First-principles data

Crystal; Space group; Method; Remark; Result
V-Rh-Zn compound V2Rh3Zn; #123; r²SCAN; -; "elastic stiffness C11 383 GPa; elastic stiffness C12 90.6 GPa; elastic stiffness C13 174 GPa; elastic stiffness C33 293 GPa; elastic stiffness C44 117 GPa; elastic stiffness C66 75.0 GPa"
La-Co-Ga compound La2CoGa2; #2; r²SCAN; -; "elastic stiffness C11 93.7 GPa; elastic stiffness C12 38.1 GPa; elastic stiffness C13 34.2 GPa; elastic stiffness C22 68.9 GPa; elastic stiffness C23 38.4 GPa; elastic stiffness C33 110 GPa"
strontium iridium hydride Sr3Ir2H12; #164; r²SCAN; -; "elastic stiffness C11 80.8 GPa; elastic stiffness C12 34.7 GPa; elastic stiffness C13 22.5 GPa; elastic stiffness C33 76.5 GPa; elastic stiffness C44 15.3 GPa; elastic stiffness C14 -8.3 GPa"
As3 Bi4 Se1; #6; r2SCAN+rVV10; -; elastic stiffness C46 14.0 GPa
O5 Si1 W1; #15; r²SCAN; -; "elastic stiffness C11 315 GPa; elastic stiffness C12 72.1 GPa; elastic stiffness C13 125 GPa; elastic stiffness C22 61.0 GPa; elastic stiffness C23 14.9 GPa; elastic stiffness C33 285 GPa"
lanthanum aluminum selenide La6AlSe5; #12; r2SCAN+rVV10; -; "elastic stiffness C11 113 GPa; elastic stiffness C12 35.9 GPa; elastic stiffness C13 53.1 GPa; elastic stiffness C22 113 GPa; elastic stiffness C23 53.4 GPa; elastic stiffness C33 94.1 GPa"
Ca-Zn-Ga compound CaZnGa2; #63; r²SCAN; -; "elastic stiffness C44 11.9 GPa; elastic stiffness C55 54.9 GPa; elastic stiffness C66 31.7 GPa"
niobium manganese boride Nb3MnB7; #63; r²SCAN; -; "elastic stiffness C44 205 GPa; elastic stiffness C55 222 GPa; elastic stiffness C66 215 GPa"
Cu2 Ga1 O7 Pr1 Sr2; #46; r²SCAN; -; "elastic stiffness C11 191 GPa; elastic stiffness C12 82.2 GPa; elastic stiffness C13 75.9 GPa; elastic stiffness C22 221 GPa; elastic stiffness C23 82.9 GPa; elastic stiffness C33 243 GPa"
Ba-Ga-Sn compound BaGa2Sn2; #139; r²SCAN; -; "elastic stiffness C11 67.4 GPa; elastic stiffness C12 52.6 GPa; elastic stiffness C13 25.2 GPa; elastic stiffness C33 88.6 GPa; elastic stiffness C44 32.2 GPa; elastic stiffness C66 12.9 GPa"
barium nickel arsenide BaNiAs; #198; r²SCAN; -; "elastic stiffness C11 93.9 GPa; elastic stiffness C12 53.9 GPa; elastic stiffness C44 35.1 GPa"
YbNiAl2; Cmcm; r²SCAN; -; "elastic stiffness C44 50.4 GPa; elastic stiffness C55 93.3 GPa; elastic stiffness C66 48.5 GPa"
AgFeO2; C2/c; r2SCAN+U; -; "elastic stiffness C44 52.9 GPa; elastic stiffness C55 41.3 GPa; elastic stiffness C66 24.3 GPa; elastic stiffness C15 47.4 GPa; elastic stiffness C25 8.1 GPa; elastic stiffness C35 -37.8 GPa"
Hf-Zr-Ti-Ir compound HfZrTiIr; #44; r²SCAN; -; "elastic stiffness C11 175 GPa; elastic stiffness C12 108 GPa; elastic stiffness C13 113 GPa; elastic stiffness C22 245 GPa; elastic stiffness C23 102 GPa; elastic stiffness C33 218 GPa"
Ge1 O24 P6 Ta3; #146; r²SCAN; -; elastic stiffness C15 4.4 GPa
P1 Pt1 S1; #60; r2SCAN+rVV10; elastically unstable; "elastic stiffness C11 51.2 GPa; elastic stiffness C12 30.9 GPa; elastic stiffness C13 24.2 GPa; elastic stiffness C22 284 GPa; elastic stiffness C23 51.4 GPa; elastic stiffness C33 337 GPa"
Mg-Pd-Au compound MgPd6Au; #123; r²SCAN; -; "elastic stiffness C11 255 GPa; elastic stiffness C12 93.1 GPa; elastic stiffness C13 140 GPa; elastic stiffness C33 195 GPa; elastic stiffness C44 64.2 GPa; elastic stiffness C66 21.1 GPa"
S3 Sr1 Te1; #33; r2SCAN+rVV10; -; "elastic stiffness C11 56.3 GPa; elastic stiffness C12 22.6 GPa; elastic stiffness C13 22.6 GPa; elastic stiffness C22 41.9 GPa; elastic stiffness C23 22.8 GPa; elastic stiffness C33 57.5 GPa"
barium lanthanum copper oxide BaLa4Cu5O12; #83; r²SCAN; -; "elastic stiffness C11 199 GPa; elastic stiffness C12 90.9 GPa; elastic stiffness C13 86.2 GPa; elastic stiffness C33 264 GPa; elastic stiffness C44 30.5 GPa; elastic stiffness C66 69.2 GPa"
La3 N1 Pt1 Te1; #11; r2SCAN+rVV10; -; elastic stiffness C46 -0.3 GPa
titanium silver carbide Ti2AgC; #166; r²SCAN; -; "elastic stiffness C11 285 GPa; elastic stiffness C12 74.4 GPa; elastic stiffness C13 60.4 GPa; elastic stiffness C33 233 GPa; elastic stiffness C44 51.5 GPa; elastic stiffness C14 24.3 GPa"
C6H6CoNO3P; P-1; r2SCAN+rVV10; -; "elastic stiffness C11 32.5 GPa; elastic stiffness C12 11.1 GPa; elastic stiffness C13 10.9 GPa; elastic stiffness C22 61.8 GPa; elastic stiffness C23 13.3 GPa; elastic stiffness C33 29.4 GPa"
yttrium indium oxide Y4In2O; #11; r²SCAN; -; "elastic stiffness C11 106 GPa; elastic stiffness C12 24.1 GPa; elastic stiffness C13 37.5 GPa; elastic stiffness C22 104 GPa; elastic stiffness C23 35.0 GPa; elastic stiffness C33 123 GPa"
Mg-Rh-Ir-Sn compound Mg4RhIrSn2; #187; r²SCAN; -; "elastic stiffness C11 193 GPa; elastic stiffness C12 109 GPa; elastic stiffness C13 42.4 GPa; elastic stiffness C33 134 GPa; elastic stiffness C44 42.8 GPa"